Compound & Case & Method & Shortest adsorbate-to-substrate C–Pt bond distance [Å] & Shortest adsorbate-to-substrate O–Pt bond distance [Å] & Maximum C–C bond distance in the adsorbate [Å] & Longest C–O bond in the adsorbed species [Å] \\
\hline
Hacac/Pt(111) adsorption system & Hacac: acetylacetone (enol) & rev-vdW-DF2 & 2.15 & 2.11 & 1.52 & 1.38 \\